Simulation summary

A surface Ru atom (bonded to 9 Ru, and to Cl of the adsorbate; 1.2 Å below the adsorbate-free surface's top heavy atom) beside reacted HCl (split into Cl (on Ru) and H (on Ru)) on Ru(0001), with a quarter layer of O in hcp hollows (2×2) (coverage 0.99 per nm²) was studied in RPBE ΔSCF on r2SCAN+rVV10 geometries (remark: other products may be lower), where its Ru 3d5/2 BE (vs. EF, one-point calibration to experiment) equals 279.63 eV and its Ru 3d5/2 binding energy shift relative to the substrate peak equals -0.37 eV.